First-principles data

[DFT (PBE)] Mg2CdZnO4 (P3m1), P3m1 order with 20% unlike pairs: energy difference ΔE with respect to the P3m1 arrangement having 40% dissimilar-atom pairs = 3.697 meV per atom
[PBE+D3(BJ)] In2GaAlN4 (No. 156), P3m1-type order, 10% pairs of dissimilar atoms (remark: doubtful: it includes the strain energy of another functional's geometry): energy difference ΔE with respect to the P3m1 arrangement having 40% dissimilar-atom pairs = 2.336 meV per atom
[GFN1-xTB (tight binding)] InGaAl2P4 (No. 156), P3m1-type order, 20% pairs of dissimilar atoms: energy difference ΔE with respect to the P3m1 arrangement having 40% dissimilar-atom pairs = 30.51 meV per atom
[PBEsol+D3] Sn2S2SeTe (No. 156), P3m1-type order, 10% pairs of dissimilar atoms (remark: doubtful: it includes the strain energy of another functional's geometry): energy difference ΔE with respect to the P3m1 arrangement having 40% dissimilar-atom pairs = 2.336 meV per atom
[PET-MAD-S 1.6 (machine-learned potential)] Cd4SSe2Te (P3m1), P3m1 order with 20% unlike pairs: energy difference ΔE with respect to the P3m1 arrangement having 40% dissimilar-atom pairs = 0.672 meV per atom